Simulation summary

r2SCAN+rVV10 run on Ge4SeS3 (P-1, no. 2), interstitial Mg atom, ordered phase of the alloy finished: distance from the Mg atom to its nearest neighbour, S (charge +2) = 2.39 Å
RPBE run on diffusion of the interstitial B along the coincidence interface of tetragonal MoSi2(110) with Si-terminated 3C-SiC(111), matched at 4:9 surface cells, rotated by 0.1°, SiC strained by -2% and -2.3% (remark: the same calculation in r2SCAN missed its lab check; an idealized interface) finished: segregation energy from the same defect in bulk MoSi2 (negative if bound) = -1.40 eV
DFT-r2SCAN run on O vacancy with added N near the amorphous HfO2/amorphous InGa3Zn2O8 interface, z = 5.8 Å into amorphous HfO2, with z = 0 at interface 1 (remark: one site in one model; a lower structure may be missing; the defect moves or rebonds away from this site; includes a wider rearrangement of the stack; not checked against measurements) finished: binding energy (positive if bound) relative to a free N atom (charge +2 before and after) = 1.98 eV, binding energy (positive if bound) relative to a free N atom (Fermi level at the CBM of amorphous InGa3Zn2O8) = 1.98 eV
ωB97M-V//ωB97X-D3(BJ) run on the reactant complex of the gas-phase protolysis RhCl(CO)2 + CH3C(O)OH → Rh(CH3C(O)O)(CO)2 + HCl, singlet (remark: not checked against measurements) finished: enthalpy at 298 K relative to the separated reactants = -141.3 kJ/mol
PBEsol + Landauer transport run on Co-for-Ni substitution at the (101) twin boundary of MnP-structure NiSi, solute coverage of 1.98 nm⁻² (remark: the same calculation in r2SCAN missed its lab check on pure metals' clean boundaries; a lower structure may exist; the solute hardly binds there; the solute's site lies off the boundary plane; may not be converged) finished: specific resistance added to the clean boundary's = 0.29 fΩ m², specific resistance = 1.90 fΩ m², mean electron reflection probability = 54.5 %, Landauer conductance per area = 0.2872 ×10¹⁵ S/m²
DFT-r2SCAN run on bixbyite In2O3 (Ia-3), interstitial F, charge -1, C3 symmetry, local vibrational mode: the 2nd highest of 2, mostly of atoms other than the defect's F, 2-fold degenerate, in a phonon gap (remark: its lab check passed, but had no case like this; less sure, as it changed much in a smaller cell; may lie within the host's longitudinal optical band) finished: harmonic wavenumber = 270 cm-1
DFT-r2SCAN run on Si dangling bond back-bonded to two Si and one O near the HfO2/Si(001) interface, 0.4 Å into the Si from interface 1, the upper (001) face of Si against HfO2, total charge 0, reaction: Si-F + H2O → Si-OH + HF (remark: one path at one site in one model; an end point may not be fully relaxed; more than one step, with one saddle converged; only H's modes are counted; not checked against measurements) finished: zero-point correction to the forward barrier (with hydrogen) = -0.075 eV, zero-point correction to the forward barrier (with deuterium) = -0.053 eV, zero-point correction to the reverse barrier (with hydrogen) = -0.028 eV, zero-point correction to the reverse barrier (with deuterium) = -0.020 eV, zero-point correction to the reaction energy (with hydrogen) = -0.047 eV, zero-point correction to the reaction energy (with deuterium) = -0.033 eV
DFT-HSE06 run on monoclinic Ga2O3, complex of substitutional Ca on the Ga site and substitutional Fe on the Ga site, lowest-energy configuration for each charge state (remark: not checked against measurements) finished: transition level above valence band (+1/0) = 0.61 eV, pressure coefficient of the transition level's height above the valence band (+1/0) = 18 meV/GPa, pressure coefficient of the transition level's depth below the conduction band (+1/0) = 28 meV/GPa